Simulation summary

| Compound | System | Functional | Remark | Result |
|---|---|---|---|---|
| bare Mo(110) slab | bis(acetylacetonato)dioxomolybdenum adsorbed on a full inhibitor layer of acetylacetone (enol) (bound by Hacac → C5H7O2* + ½ H2; 3.3 per nm²), surface cell area 1.54 nm² | transition-state theory on optB88-vdW//r²SCAN+rVV10 | not checked against measurements; with estimated vibrations | Ea(molecular desorption, 250 °C) in the Arrhenius rate law 0.98 eV; log10 of the molecular desorption rate constant in s⁻¹ at 150 °C 6.9; log10 of the molecular desorption rate constant in s⁻¹ at 250 °C 9.1; log10 of the molecular desorption rate constant in s⁻¹ at 350 °C 10.6 |
| bare Cu(111) slab | bis(cyclopentadienyl)ruthenium adsorbed on a full inhibitor layer of aniline (bound by aniline → C6H6N* + ½ H2; 5.4 per nm²), less one molecule per cell,, surface cell area 1.48 nm² | transition-state theory on rev-vdW-DF2//r²SCAN+rVV10 | not checked against measurements; with estimated vibrations | Ea(molecular desorption, 250 °C) in the Arrhenius rate law 0.42 eV; log10 of the molecular desorption rate constant in s⁻¹ at 150 °C 11.2; log10 of the molecular desorption rate constant in s⁻¹ at 250 °C 12.2; log10 of the molecular desorption rate constant in s⁻¹ at 350 °C 12.9 |
| bare Pt(111) | HfCl4 adsorbed, 1.07 nm² cell | transition-state theory on optB88-vdW//r²SCAN+rVV10 | not checked against measurements; its electronic state is in doubt | Ea(molecular desorption, 250 °C) in the Arrhenius rate law 1.41 eV; log10 of the molecular desorption rate constant in s⁻¹ at 150 °C 0.3; log10 of the molecular desorption rate constant in s⁻¹ at 250 °C 3.5; log10 of the molecular desorption rate constant in s⁻¹ at 350 °C 5.7; log10 of the molecular desorption rate constant in s⁻¹ at 450 °C 7.2 |
| a-Al2O3 slab with 7.2 surface OH per nm² | bis(ethylcyclopentadienyl)ruthenium adsorbed on a full inhibitor layer of butylphosphonic acid (bound by BuPO3H2 + OH* → PC4H10O3* + H2O; 5.4 per nm²), less one molecule per cell,, surface cell area 1.11 nm² | transition-state theory on r²SCAN+rVV10 | not checked against measurements; one patch of a glass that a learned potential made; the reference layer relaxed to a lower form; the slab has a lower form; with estimated vibrations | Ea(molecular desorption, 250 °C) in the Arrhenius rate law 0.74 eV; log₁₀ of the Arrhenius prefactor for desorption of the intact molecule, in s⁻¹, at 250 °C 18.2; log10 of the molecular desorption rate constant in s⁻¹ at 150 °C 9.4; log10 of the molecular desorption rate constant in s⁻¹ at 250 °C 11.1; log10 of the molecular desorption rate constant in s⁻¹ at 350 °C 12.2 |
| a-SiO2 slab with 4.1 surface OH per nm² | MoCl5 adsorbed on a full inhibitor layer of ethanol (bound by EtOH + OH* → C2H5O* + H2O; 3.4 per nm²), surface cell area 1.45 nm² | transition-state theory on HSE06-D3(BJ)//r²SCAN+rVV10 | not checked against measurements; one patch of a glass that a learned potential made; the slab has a lower form; with estimated vibrations | Ea(molecular desorption, 400 °C) in the Arrhenius rate law 0.67 eV; log10 of the molecular desorption rate constant in s⁻¹ at 250 °C 10.1; log10 of the molecular desorption rate constant in s⁻¹ at 400 °C 11.6; log10 of the molecular desorption rate constant in s⁻¹ at 550 °C 12.4 |
| bare Ru(0001) slab | HfCl4 adsorbed on a full inhibitor layer of iodoethane (bound by EtI → C2H4* + I* + ½ H2; 2.5 per nm²), less one molecule per cell,, surface cell area 1.57 nm² | transition-state theory on optB88-vdW//r²SCAN+rVV10 | not checked against measurements; with estimated vibrations | Ea(molecular desorption, 250 °C) in the Arrhenius rate law 2.24 eV; log10 of the molecular desorption rate constant in s⁻¹ at 150 °C -9.1; log10 of the molecular desorption rate constant in s⁻¹ at 250 °C -4.0; log10 of the molecular desorption rate constant in s⁻¹ at 350 °C -0.5 |
| bare TiN(100) | tricarbonyl(2,3-dimethylbutadiene)ruthenium adsorbed on a full inhibitor layer of acetic acid (bound by AcOH → C2H3O2* + ½ H2; 5.6 per nm²), less one molecule per cell,, 1.78 nm² cell | transition-state theory on rev-vdW-DF2//r²SCAN+rVV10 | not checked against measurements; with estimated vibrations | Ea(molecular desorption, 250 °C) in the Arrhenius rate law 0.94 eV; log10 of the molecular desorption rate constant in s⁻¹ at 150 °C 9.1; log10 of the molecular desorption rate constant in s⁻¹ at 250 °C 11.2; log10 of the molecular desorption rate constant in s⁻¹ at 350 °C 12.7 |
| bare W(110) slab | methoxo(methyl)bis(methylcyclopentadienyl)hafnium adsorbed on a full inhibitor layer of ethanol (bound by EtOH → C2H5O* + ½ H2; 6.7 per nm²), less one molecule per cell,, surface cell area 1.48 nm² | transition-state theory on r²SCAN+rVV10 | not checked against measurements; the reference layer relaxed to a lower form; with estimated vibrations | Ea(molecular desorption, 250 °C) in the Arrhenius rate law 0.61 eV; log₁₀ of the Arrhenius prefactor for desorption of the intact molecule, in s⁻¹, at 250 °C 18.8; log10 of the molecular desorption rate constant in s⁻¹ at 150 °C 11.5; log10 of the molecular desorption rate constant in s⁻¹ at 250 °C 12.9 |
| a-Si3N4 slab terminated by NH2 (4.3 nm⁻²) and NH (4.3 nm⁻²) | tetrakis(dimethylamido)hafnium adsorbed on a full inhibitor layer of dichlorodimethylsilane (bound by SiMe2Cl2 + H* → SiC2H6Cl* + HCl; 2.6 per nm²), less one molecule per cell,, surface cell area 1.16 nm² | transition-state theory on r²SCAN+rVV10 | not checked against measurements; one patch of a glass that a learned potential made; the slab has a lower form; with estimated vibrations | Ea(molecular desorption, 250 °C) in the Arrhenius rate law 0.78 eV; log₁₀ of the Arrhenius prefactor for desorption of the intact molecule, in s⁻¹, at 250 °C 19.1; log10 of the molecular desorption rate constant in s⁻¹ at 150 °C 9.8; log10 of the molecular desorption rate constant in s⁻¹ at 250 °C 11.6; log10 of the molecular desorption rate constant in s⁻¹ at 350 °C 12.8 |
| hydroxylated monoclinic ZrO2(-111), with 4.5 bridging OH per nm² | tetrakis(dimethylamido)zirconium adsorbed, 1.33 nm² cell | transition-state theory on optB88-vdW//r²SCAN+rVV10 | not checked against measurements; includes a rearrangement of the surface | Ea(molecular desorption, 250 °C) in the Arrhenius rate law 2.68 eV; log10 of the molecular desorption rate constant in s⁻¹ at 150 °C -6.4; log10 of the molecular desorption rate constant in s⁻¹ at 250 °C -0.2; log10 of the molecular desorption rate constant in s⁻¹ at 350 °C 3.9; log10 of the molecular desorption rate constant in s⁻¹ at 450 °C 6.8 |
| amorphous HfO2 with 6.7 OH per nm² | methoxo(methyl)bis(methylcyclopentadienyl)hafnium adsorbed on a full inhibitor layer of butylphosphonic acid (bound by BuPO3H2 + OH* → PC4H10O3* + H2O; 3.3 per nm²), less one molecule per cell,, 1.19 nm² cell | transition-state theory on HSE06-D3(BJ)//r²SCAN+rVV10 | not checked against measurements; one patch of a glass that a learned potential made; with estimated vibrations | Ea(molecular desorption, 250 °C) in the Arrhenius rate law 1.28 eV; log10 of the molecular desorption rate constant in s⁻¹ at 150 °C 3.5; log10 of the molecular desorption rate constant in s⁻¹ at 250 °C 6.5; log10 of the molecular desorption rate constant in s⁻¹ at 350 °C 8.4 |
| wurtzite CoO(0001) with 5.7 bridging OH per nm² (a model of cobalt's native oxide) | tetraisopropoxohafnium adsorbed, 1.40 nm² cell | transition-state theory on r²SCAN+rVV10 | not checked against measurements; includes a rearrangement of the surface | Ea(molecular desorption, 250 °C) in the Arrhenius rate law 2.96 eV; log₁₀ of the Arrhenius prefactor for desorption of the intact molecule, in s⁻¹, at 250 °C 22.3; log10 of the molecular desorption rate constant in s⁻¹ at 150 °C -13.0; log10 of the molecular desorption rate constant in s⁻¹ at 250 °C -6.2; log10 of the molecular desorption rate constant in s⁻¹ at 350 °C -1.6; log10 of the molecular desorption rate constant in s⁻¹ at 450 °C 1.6 |